Calculated properties

GaP (gallium phosphide), C atom occupying a P lattice site (C_P), charge -1, no free-carrier scattering, 1e20 defects/cm³ by HSE06 (partly with r2SCAN force constants) + T-matrix and Boltzmann transport (remark: the same calculation in r2SCAN missed its lab check on dopants that give free carriers; the defect's scattering is probably a little low) => average inverse relaxation time for phonon-defect scattering at 0.5 THz 0.0015 ns⁻¹, average inverse relaxation time for phonon-defect scattering at 1 THz 0.032 ns⁻¹, average inverse relaxation time for phonon-defect scattering at 1.5 THz 0.23 ns⁻¹, average inverse relaxation time for phonon-defect scattering at 2 THz 1.2 ns⁻¹, average inverse relaxation time for phonon-defect scattering at 3 THz 21 ns⁻¹
3C-silicon carbide [F-43m, No. 216], Sn atom occupying a C lattice site (Sn_C), neutral, 1e20 defects/cm³ by PBEsol (partly with r2SCAN force constants) + T-matrix and Boltzmann transport (remark: the same calculation in r2SCAN missed its lab check) => average inverse relaxation time for phonon-defect scattering at 2 THz 2.4 ns⁻¹, average inverse relaxation time for phonon-defect scattering at 3 THz 67 ns⁻¹, average inverse relaxation time for phonon-defect scattering at 4 THz 450 ns⁻¹, average inverse relaxation time for phonon-defect scattering at 6 THz 62 ns⁻¹, average inverse relaxation time for phonon-defect scattering at 8 THz 140 ns⁻¹, average inverse relaxation time for phonon-defect scattering at 12 THz 120 ns⁻¹
cubic indium oxide, Ca atom occupying an In lattice site (Ca_In), C2-symmetric In site, charge -1, no free-carrier scattering, 1e20 defects/cm³ by r2SCAN + T-matrix and Boltzmann transport (remark: this method missed its lab check on dopants that give free carriers; the defect's scattering is probably a little low) => average inverse relaxation time for phonon-defect scattering at 0.5 THz 0.010 ns⁻¹, average inverse relaxation time for phonon-defect scattering at 1 THz 0.15 ns⁻¹, average inverse relaxation time for phonon-defect scattering at 1.5 THz 0.69 ns⁻¹, average inverse relaxation time for phonon-defect scattering at 2 THz 2.1 ns⁻¹, average inverse relaxation time for phonon-defect scattering at 3 THz 7.7 ns⁻¹, average inverse relaxation time for phonon-defect scattering at 4 THz 30 ns⁻¹
ZnO (zinc oxide), Sc atom occupying a Zn lattice site (Sc_Zn), charge +1, no free-carrier scattering, 1e20 defects/cm³ by HSE06 (partly with r2SCAN force constants) + T-matrix and Boltzmann transport (remark: the same calculation in r2SCAN missed its lab check on dopants that give free carriers; the defect's scattering is probably a little low) => average inverse relaxation time for phonon-defect scattering at 1.5 THz 1.2 ns⁻¹, average inverse relaxation time for phonon-defect scattering at 2 THz 3.2 ns⁻¹, average inverse relaxation time for phonon-defect scattering at 3 THz 19 ns⁻¹, average inverse relaxation time for phonon-defect scattering at 4 THz 14 ns⁻¹
cubic BAs [F-43m], Cu-on-B substitution, charge state -2, free-carrier scattering neglected, defect concentration 1 × 10²⁰ cm⁻³ by r2SCAN + T-matrix and Boltzmann transport (remark: this method missed its lab check on dopants that give free carriers) => average inverse relaxation time for phonon-defect scattering at 1.5 THz 0.36 ns⁻¹, average inverse relaxation time for phonon-defect scattering at 2 THz 1.5 ns⁻¹, average inverse relaxation time for phonon-defect scattering at 3 THz 37 ns⁻¹, average inverse relaxation time for phonon-defect scattering at 4 THz 120 ns⁻¹, average inverse relaxation time for phonon-defect scattering at 6 THz 62 ns⁻¹, average inverse relaxation time for phonon-defect scattering at 8 THz 40 ns⁻¹
wurtzite AlN [P63mc], As on Al's site, charge -2, As relaxed off the site, no free-carrier scattering, 1e20 defects/cm³ by PBEsol (partly with r2SCAN force constants) + T-matrix and Boltzmann transport (remark: the same calculation in r2SCAN missed its lab check on dopants that give free carriers; the defect's scattering is probably a little low; from a small supercell, whose images affect the defect strongly) => average inverse relaxation time for phonon-defect scattering at 2 THz 11 ns⁻¹, average inverse relaxation time for phonon-defect scattering at 3 THz 130 ns⁻¹, average inverse relaxation time for phonon-defect scattering at 4 THz 160 ns⁻¹, average inverse relaxation time for phonon-defect scattering at 6 THz 220 ns⁻¹, average inverse relaxation time for phonon-defect scattering at 8 THz 200 ns⁻¹, average inverse relaxation time for phonon-defect scattering at 12 THz 160 ns⁻¹
zinc-blende InP [F-43m], interstitial Ni, neutral, 1e20 defects/cm³ by PBEsol (partly with r2SCAN force constants) + T-matrix and Boltzmann transport (remark: the same calculation in r2SCAN missed its lab check) => average inverse relaxation time for phonon-defect scattering at 0.5 THz 0.048 ns⁻¹, average inverse relaxation time for phonon-defect scattering at 1 THz 3.0 ns⁻¹, average inverse relaxation time for phonon-defect scattering at 1.5 THz 73 ns⁻¹, average inverse relaxation time for phonon-defect scattering at 2 THz 62 ns⁻¹, average inverse relaxation time for phonon-defect scattering at 3 THz 62 ns⁻¹
cubic diamond (carbon), B in an interstitial position (B_i), neutral, 1 unpaired electron, 1e20 defects/cm³ by HSE06 (partly with r2SCAN force constants) + T-matrix and Boltzmann transport (remark: the same calculation in r2SCAN missed its lab check; leaves out scattering by the defect's spin or reorientation; from a small supercell, whose images affect the defect strongly) => average inverse relaxation time for phonon-defect scattering at 4 THz 0.69 ns⁻¹, average inverse relaxation time for phonon-defect scattering at 6 THz 4.9 ns⁻¹, average inverse relaxation time for phonon-defect scattering at 8 THz 35 ns⁻¹, average inverse relaxation time for phonon-defect scattering at 12 THz 140 ns⁻¹, average inverse relaxation time for phonon-defect scattering at 16 THz 170 ns⁻¹, average inverse relaxation time for phonon-defect scattering at 24 THz 120 ns⁻¹
zinc blende aluminum phosphide [F-43m, No. 216], As atom occupying an Al lattice site (As_Al), charge +2, no free-carrier scattering, 1e20 defects/cm³ by HSE06 (partly with r2SCAN force constants) + T-matrix and Boltzmann transport (remark: the same calculation in r2SCAN missed its lab check on dopants that give free carriers; the defect's scattering is probably a little low) => average inverse relaxation time for phonon-defect scattering at 1 THz 0.13 ns⁻¹, average inverse relaxation time for phonon-defect scattering at 1.5 THz 0.77 ns⁻¹, average inverse relaxation time for phonon-defect scattering at 2 THz 3.0 ns⁻¹, average inverse relaxation time for phonon-defect scattering at 3 THz 25 ns⁻¹, average inverse relaxation time for phonon-defect scattering at 4 THz 66 ns⁻¹, average inverse relaxation time for phonon-defect scattering at 6 THz 42 ns⁻¹
Ge (germanium), Pb substitutional (Pb_Ge), neutral, 1e20 defects/cm³ by PBEsol (partly with r2SCAN force constants) + T-matrix and Boltzmann transport (remark: the same calculation in r2SCAN missed its lab check; the host's gap nearly or wholly closes in this functional) => average inverse relaxation time for phonon-defect scattering at 0.5 THz 0.068 ns⁻¹, average inverse relaxation time for phonon-defect scattering at 1 THz 3.4 ns⁻¹, average inverse relaxation time for phonon-defect scattering at 1.5 THz 120 ns⁻¹, average inverse relaxation time for phonon-defect scattering at 2 THz 41 ns⁻¹, average inverse relaxation time for phonon-defect scattering at 3 THz 40 ns⁻¹, average inverse relaxation time for phonon-defect scattering at 4 THz 11 ns⁻¹
ZnInGaO4 (indium gallium zinc oxide) [R3m, No. 160], Li in an interstitial position (Li_i), ordered model, charge +1, no free-carrier scattering, 1e20 defects/cm³ by HSE06 (partly with r2SCAN force constants) + T-matrix and Boltzmann transport (remark: the same calculation in r2SCAN missed its lab check on dopants that give free carriers; the defect's scattering is probably a little low; the real, disordered material conducts heat much less well) => average inverse relaxation time for phonon-defect scattering at 0.5 THz 0.011 ns⁻¹, average inverse relaxation time for phonon-defect scattering at 1 THz 0.18 ns⁻¹, average inverse relaxation time for phonon-defect scattering at 1.5 THz 1.0 ns⁻¹, average inverse relaxation time for phonon-defect scattering at 2 THz 3.5 ns⁻¹, average inverse relaxation time for phonon-defect scattering at 3 THz 43 ns⁻¹, average inverse relaxation time for phonon-defect scattering at 4 THz 60 ns⁻¹
alpha-Al2O3 [R-3c], Cu on Al's site, charge -2, Cu relaxed off the site, no free-carrier scattering, 1e20 defects/cm³ by HSE06 (partly with r2SCAN force constants) + T-matrix and Boltzmann transport (remark: the same calculation in r2SCAN missed its lab check on dopants that give free carriers; the defect's scattering is probably a little low) => average inverse relaxation time for phonon-defect scattering at 2 THz 1.7 ns⁻¹, average inverse relaxation time for phonon-defect scattering at 3 THz 47 ns⁻¹, average inverse relaxation time for phonon-defect scattering at 4 THz 110 ns⁻¹, average inverse relaxation time for phonon-defect scattering at 6 THz 100 ns⁻¹, average inverse relaxation time for phonon-defect scattering at 8 THz 140 ns⁻¹, average inverse relaxation time for phonon-defect scattering at 12 THz 180 ns⁻¹